## Mo2CrMn3 [R-3m], +1% biaxial strain in the (0001) plane
GGA-PBEsol results
D(E) averaged from about 0.2 eV below to about 0.2 eV above E_F: 1.455 states/eV per atom
energy relative to the unstrained structure: 3.347 meV atom⁻¹
half-trace of the in-plane stress tensor (compression negative): 4.574 GPa

## wurtzite BeS, pressure: 16 GPa
mBEEF results
average volume per atom: 12.6 Å³ per atom

## D03 Fe₃Si
HISS results
remark: doubtful; without LO-TO splitting
highest phonon wavenumber at q = 0 (without LO–TO splitting): 313 cm^-1

## K₂LaBiSe₄ [#10]
r²SCAN results
average volume per atom: 31.5 Å³ per atom